According to r²SCAN, Pb₂Sn₂Ir (Pnc2) has an average distance between Pb and its 2 nearest neighbours of 2.908 angstrom.